{"formula": "amorphous InGaZnO4 of low density (4.75 g/cm³)", "case": "96 O atoms, defect-free, quenched sample 8", "xc": "DFT (r2SCAN)", "remark": "not checked against measurements; a learned potential made the glass", "initial-state O 1s core-electron binding energy (CEBE) relative to the mean of all O atoms, averaged across the 3 with bonds to 3 In [eV]": -0.30, "initial-state O 1s BE shift vs. the overall O mean, averaged over the 3 atoms with 3 In and 1 Zn nearest neighbors [eV]": 0.18, "initial-state O 1s BE shift vs. the overall O mean, averaged over the 8 atoms with 1 In and 2 Ga nearest neighbors [eV]": 0.19, "average initial-state O 1s XPS chemical shift from the overall mean binding energy for the 18 atoms coordinated to 1 In, 1 Ga and 1 Zn [eV]": -0.06, "average initial-state O 1s XPS chemical shift from the overall mean binding energy for the 7 atoms coordinated to 1 In, 1 Ga and 2 Zn [eV]": 0.14, "initial-state O 1s BE shift vs. the overall O mean, averaged over the 3 atoms with 1 In and 2 Zn nearest neighbors [eV]": -0.46}
{"formula": "Mo/a-Al2O3/Mo junction with (110)-oriented electrodes", "case": "model's 3 O atoms bonded to two Al and one Mo in the amorphous Al2O3 in a stack", "xc": "PBEsol on r2SCAN geometries", "remark": "atoms' shifts narrowly missed their lab check; one small model of the interface; the stack has a lower, rebuilt form; the shift's zero is unsure by a few tenths of an eV", "avg. initial-state O 1s BE shift vs. the mean BE in a-Al2O3, 3–5.5 Å from the metal [eV]": -0.19, "minimum O 1s initial-state CLS with respect to the average line position 3–5.5 Å from the metal in a-Al2O3 [eV]": -0.26, "maximum O 1s initial-state CLS with respect to the average line position 3–5.5 Å from the metal in a-Al2O3 [eV]": -0.06}
{"formula": "In-Ga-Zn oxide (amorphous, 2:1:1 metal atomic ratio)", "case": "99 O atoms, defect-free, melt-quenched sample 4", "xc": "DFT (r2SCAN)", "remark": "not checked against measurements; a learned potential made the glass", "initial-state O 1s BE shift vs. the overall O mean, averaged over the 3 atoms with 2 Ga and 1 Zn nearest neighbors [eV]": 0.33, "initial-state O 1s BE shift vs. the overall O mean, averaged over the 13 atoms with 2 In and 1 Ga nearest neighbors [eV]": -0.06, "initial-state O 1s BE shift vs. the overall O mean, averaged over the 3 atoms with 2 In and 2 Ga nearest neighbors [eV]": 0.47, "average initial-state O 1s XPS chemical shift from the overall mean binding energy for the 11 atoms coordinated to 2 In, 1 Ga and 1 Zn [eV]": 0.18, "initial-state O 1s BE shift vs. the overall O mean, averaged over the 7 atoms with 2 In and 1 Zn nearest neighbors [eV]": -0.44, "initial-state O 1s BE shift vs. the overall O mean, averaged over the 11 atoms with 2 In and 2 Zn nearest neighbors [eV]": -0.06}
{"formula": "amorphous In-Zn oxide (In:Zn = 1:3)", "case": "12 O atoms (those within 4 Å of the defect) at an O vacancy (charge +2; the missing O was bonded to 4 Zn; nearest metals Zn at 2.4 Å, Zn at 2.5 Å, Zn at 2.6 Å, Zn at 2.6 Å and Zn at 3.3 Å)", "xc": "DFT (r2SCAN)", "remark": "not checked against measurements; a learned potential made the glass; includes a lasting rearrangement of the glass; without the cell's charged background, about 0.2 eV higher per unit of positive charge", "mean O 1s ΔBE (initial state, same atoms, defective minus defect-free) [eV]": -0.05}